At the HSE06 level, a neutral Sc self-interstitial in MgScZn3 (P21/m, no. 11) (supercell size: 40 atoms, reference: pure elements) (remark: doubtful: it includes the strain energy of another functional's geometry) shows a defect formation enthalpy ΔHf of 2.08 eV.
At the r²SCAN level, a neutral Mg vacancy (site 2 of 4) in Mg3Pd (P63cm, no. 185) (24-atom simulation cell, Pd-rich chemical potentials) shows a defect formation enthalpy ΔHf of 0.45 eV.
According to HSE06, a neutral S vacancy in AgS2 (Pa-3) (24-atom cell, S-rich) (remark: doubtful: it includes the strain energy of another functional's geometry) has a defect formation enthalpy ΔHf of 0.99 eV.
At the PBEsol level, a neutral H interstitial defect in TaRhCu4 (F-43m, no. 216) (supercell size: 24 atoms, reference: pure elements) shows a defect formation enthalpy ΔHf of 0.22 eV.
At the PET-OMAD-S+D3(BJ) (machine-learned potential) level, a neutral O vacancy (site 1 of 2) in silicon dioxide (Im-3m, no. 229) (24-atom simulation cell, Si-rich chemical potentials) shows a defect formation enthalpy ΔHf of 1.77 eV.
According to PBEsol, a neutral Sn antisite on the Cd site (site 2 of 2) in Cd3SnSe4 (P4/mmm, no. 123) (supercell size: 32 atoms, reference: pure elements) has a defect formation enthalpy ΔHf of 0.10 eV.
According to r2SCAN+rVV10, a neutral Cd interstitial in Cd5Hg2ZnS8 (P1) (32-atom cell, from the pure elements) (remark: doubtful: it includes the strain energy of another functional's geometry) has a defect formation enthalpy ΔHf of 0.60 eV.
At the LDA level, a neutral C interstitial in NiC2N2S2 (C2/m) (42-atom cell, from the pure elements) (remark: doubtful: it includes the strain energy of another functional's geometry) shows a defect formation enthalpy ΔHf of 1.78 eV.
According to PBEsol, a neutral Sc vacancy (next to 3 Ga and 4 Si) in Sc4Ga3Si (Pmm2, no. 25) (supercell size: 32 atoms, reference: pure elements) has a defect formation enthalpy ΔHf of 3.65 eV.
At the HSE06 level, a neutral Pd-on-Au antisite in La5Pd2Au (I4/mcm) (32-atom cell, from the pure elements) (remark: doubtful: it includes the strain energy of another functional's geometry) shows a defect formation enthalpy ΔHf of -0.07 eV.
At the HSE06 level, a neutral Sr vacancy (site 2 of 2) in Sr3GeSe4 (Pmn21, no. 31) (supercell size: 32 atoms, reference: pure elements) shows a defect formation enthalpy ΔHf of 5.62 eV.
According to PBEsol, a neutral Mg vacancy in MgRh2Al (Fm-3m, no. 225) (supercell size: 32 atoms, reference: pure elements) (remark: doubtful) has a defect formation enthalpy ΔHf of 2.98 eV.
At the r²SCAN level, a neutral Y vacancy (site 1 of 2) in Y4SnC2Bi (P-6m2) (32-atom cell, from the pure elements) (remark: doubtful) shows a defect formation enthalpy ΔHf of 4.78 eV.
According to r²SCAN, a neutral C interstitial in Ga5AlSn (P4/mmm) (28-atom cell, from the pure elements) (remark: doubtful) has a defect formation enthalpy ΔHf of 4.89 eV.
At the r²SCAN level, a neutral As vacancy in CaMn2NAs (Cmcm, no. 63) (supercell size: 30 atoms, reference: pure elements) shows a defect formation enthalpy ΔHf of 3.40 eV.
At the MS1 level, a neutral Al vacancy in CrPt2Al (P4/mmm, no. 123) (supercell size: 32 atoms, reference: pure elements) (remark: doubtful: it includes the strain energy of another functional's geometry) shows a defect formation enthalpy ΔHf of 3.15 eV.
According to r²SCAN, a neutral Sr vacancy in SrMg3Cu (P21/m) (60-atom cell, from the pure elements) has a defect formation enthalpy ΔHf of 1.91 eV.
At the PBEsol level, a neutral Co-on-Ru antisite (site 2 of 2) in Ru3CoNi2Al6 (I4/mmm) (24-atom cell, from the pure elements) shows a defect formation enthalpy ΔHf of 0.30 eV.
According to r²SCAN, a neutral Rh vacancy (site 1 of 4) in MnFe2Rh9 (P4/mmm, no. 123) (supercell size: 48 atoms, reference: pure elements) (remark: not the ground state) has a defect formation enthalpy ΔHf of 1.93 eV.
According to r2SCAN+D3(BJ), a neutral Cu self-interstitial in cuprous telluride (C2/m, no. 12) (24-atom simulation cell, Cu-rich chemical potentials) has a defect formation enthalpy ΔHf of 0.60 eV.
At the LDA level, a neutral Cd vacancy in Pb2Cd2SnSe5 (C2/m, no. 12) (supercell size: 30 atoms, reference: pure elements) (remark: doubtful: it includes the strain energy of another functional's geometry) shows a defect formation enthalpy ΔHf of 1.49 eV.
At the r²SCAN level, a neutral Ga vacancy in Ca3GaN (Pm-3m, no. 221) (supercell size: 35 atoms, reference: pure elements) shows a defect formation enthalpy ΔHf of 0.83 eV.
At the r2SCAN+D3(BJ)+SOC level, a neutral Ir antisite on the Y site in YIrSi (Pnma, no. 62) (supercell size: 24 atoms, reference: pure elements) (remark: doubtful: it includes the strain energy of another functional's geometry) shows a defect formation enthalpy ΔHf of 2.61 eV.
According to HSE06, a neutral Se self-interstitial in PdNi5Se8 (I-4m2, no. 119) (supercell size: 28 atoms, reference: pure elements) (remark: doubtful: it includes the strain energy of another functional's geometry) has a defect formation enthalpy ΔHf of 1.83 eV.
According to r2SCAN+D3(BJ), a neutral Te vacancy (site 1 of 4) in HfZrSe2Te2 (Pm) (24-atom cell, from the pure elements) has a defect formation enthalpy ΔHf of 3.36 eV.
At the r²SCAN level, a neutral Hf antisite on the Cr site in Hf4Cr2CN5 (P-3m1, no. 164) (supercell size: 48 atoms, reference: pure elements) (remark: doubtful) shows a defect formation enthalpy ΔHf of -2.53 eV.
At the LDA level, a neutral Cr antisite on the vanadium site in VCr3 (P4/mmm, no. 123) (32-atom simulation cell, Cr-rich chemical potentials) (remark: doubtful: it includes the strain energy of another functional's geometry) shows a defect formation enthalpy ΔHf of 0.14 eV.
At the HSE06 level, a neutral Pt antisite on the Pd site (5-fold site) in Ca2PtPd3Si4 (P-4m2, no. 115) (supercell size: 40 atoms, reference: pure elements) (remark: doubtful: it includes the strain energy of another functional's geometry) shows a defect formation enthalpy ΔHf of -0.67 eV.
According to LDA, a neutral In antisite on the As site (site 2 of 3) in InAl4As3Sb2 (Cm, no. 8) (supercell size: 30 atoms, reference: pure elements) (remark: doubtful: it includes the strain energy of another functional's geometry) has a defect formation enthalpy ΔHf of 2.78 eV.
At the PBEsol level, a neutral Ag-on-In antisite in Y3IrPtAgIn3 (P3) (27-atom cell, from the pure elements) shows a defect formation enthalpy ΔHf of 0.67 eV.
At the rVV10 level, a neutral Mo antisite on the Te site (site 5 of 6) in WMo3Se2Te6 (Cm, no. 8) (supercell size: 24 atoms, reference: pure elements) shows a defect formation enthalpy ΔHf of 3.82 eV.
According to PBEsol, a neutral La vacancy in LaAsS (Pnma, no. 62) (supercell size: 48 atoms, reference: pure elements) has a defect formation enthalpy ΔHf of 7.68 eV.